Simulation summary

r2SCAN+rVV10 gives a SrRuO₃(010) [Pnma]/PrSF(001) [P4/nmm] junction a shortest distance across of 2.38 Å and an interface dipole of -1.87 eV.

r2SCAN+rVV10 gives a TiAlN₂(001) [P4/mmm] [rock salt (100)]/TbPO₄(110) [I4₁/amd] junction a shortest distance across of 1.88 Å and an interface dipole of 0.230 eV.

r2SCAN+rVV10 gives a Pd(100) [Fm3̄m]/Lu₂SiO₅(111̄) [C2/c] junction a shortest distance across of 2.07 Å and an interface dipole of 1.18 eV.

r2SCAN+rVV10 predicts that a TaB₂(101̄1) [P6/mmm]/NiO(100) [Fm3̄m] junction has a shortest distance across of 2.12 Å and an interface dipole of 0.335 eV.

r2SCAN+rVV10 gives a BaPd(010) [Cmcm]/RuSi(110) [P2₁3] junction a shortest distance across of 2.41 Å and an interface dipole of -3.08 eV.

r2SCAN+rVV10 predicts that a Rh(100) [Fm3̄m]/Ba₂SnO₄(001) [I4/mmm] junction, coincidence cell 2 has a shortest distance across of 2.22 Å and an interface dipole of 3.25 eV.

r2SCAN+rVV10 gives P63/mmc Mg(10-10) on P-6m2 ZrTe(10-11) a shortest distance across of 2.81 Å and a contact potential of 0.434 eV.

r2SCAN+rVV10 predicts that I41/amd YSi2(001) on Pnma Sb2Se3(100) has a shortest distance across of 2.32 Å and an interface dipole of -0.335 eV.

r2SCAN+rVV10 gives a CoSn(101̄0) [P6/mmm]/ZnGeN₂(120) [Pna2₁] junction a shortest distance across of 1.91 Å and an interface dipole of -0.576 eV.

r2SCAN+rVV10 predicts that a CoPt(001) [P4/mmm]/GaSb(100) [F4̄3m] junction has a shortest distance across of 2.47 Å and an interface dipole of 0.276 eV.

r2SCAN+rVV10 predicts that Pbcn Mo2C(010) on P-3m1 CaMg2Sb2(0001) has a shortest distance across of 2.16 Å and an interface dipole of 0.903 eV.

r2SCAN+rVV10 gives Fm-3m Al(111) on P21/c Ba2Bi2O5(100) a shortest distance across of 1.83 Å and an interface dipole of 0.917 eV.

r2SCAN+rVV10 gives a ScAl₃(100) [Pm3̄m]/AgIn₅Se₈(001) [P4̄2m] junction a shortest distance across of 2.44 Å and an interface dipole of -0.734 eV.

r2SCAN+rVV10 predicts that a RhSi(100) [P2₁3]/AlSb(110) [F4̄3m] junction has a shortest distance across of 2.40 Å and an interface dipole of -0.0585 eV.

r2SCAN+rVV10 predicts that an Ir(110) [Fm3̄m]/ZrSe₃(001) [P2₁/m] junction has a shortest distance across of 2.45 Å and an interface dipole of 0.395 eV.

r2SCAN+rVV10 gives Cmcm TiSi2(010) on I41/a BaWO4(001) a shortest distance across of 1.93 Å and an interface dipole of 0.382 eV.